First-principles data

Task: estimate the optB88-vdW result for half-Heusler ScPtSb in F-43m, cubic.
Answer: ΔE_f -1.1 eV per atom

Q: What does DD-r2SCANH give for geikielite (magnesium titanate) (-1.5% [0001] uniaxial strain)?
A: The calculated E_g^dir is 5.980 eV.
As measured, unstrained MgTiO3 (geikielite, R-3) has a band gap of 3.7 eV.

Q: What does optB86b-vdW give for MgY3N in Pm-3m, cubic (remark: doubtful: the average over energy may be far from the value at the Fermi level itself, and can even change the other way)?
A: The average DOS within approximately ±0.2 eV of the Fermi level is 1.046 states/eV per atom.

Task: estimate the DFT-r2SCAN result for HfTiRuN3 in I4mm, tetragonal.
Answer: ρλ along the c-axis 79.22 10⁻¹⁶ Ω m²

Task: estimate the DFT-PBEsol result for MgGa2GeN4 in I-42m, tetragonal.
Answer: lowest zone-center optical phonon frequency (negative if imaginary) 201.6 1/cm, average high-frequency dielectric constant 5.534 and polarization-averaged long-wavelength refractive index 2.353

Task: estimate the PET-MAD-S 1.6 (machine-learned potential) result for La4Ga2N in I4/mmm.
Answer: V/N 28 Å3/atom

Q: What does DFT (LDA) give for Hg2AsI2 in P-1 (at 6 GPa)?
A: The V/N is 25 Å3/atom.

Task: estimate the HSEsol result for WPd2 in Immm (+3% biaxial strain in the (001) plane) (remark: without LO-TO splitting).
Answer: highest phonon wavenumber at q = 0 (without LO–TO splitting) 236 1/cm

Task: estimate the SG4 result for TaNb2Co2Mo in Cmmm, orthorhombic.
Answer: calculated bandgap energy 0.0 eV

Task: estimate the DFT-PBEsol result for MgTiN2 in Pmmn, orthorhombic.
Answer: V/N 12 Å3/atom

Task: estimate the DFT-r2SCAN result for Sc2Ru3Al in Cmmm, orthorhombic.
Answer: calculated bandgap energy 0.0 eV

Q: What does DFT-HSE06 give for YAuZnAl2 in I4mm, tetragonal?
A: The ΔE_f is -0.6 eV per atom.